RbTlSn2Cl6 [R3], on the lattice of RbTlPb2Cl6 by GGA-PBEsol → computed direct band gap 2.028 eV